- hcp cobalt (space group P6$_{3}$/mmc, No. 194), dilute limit of Zn doping: r²SCAN Co-site substitutional solution enthalpy of Zn 0.30 eV, solution energy of Zn on the Co site at saturation 0.41 eV, ΔV per Zn-for-Co substitution 1.8 Å3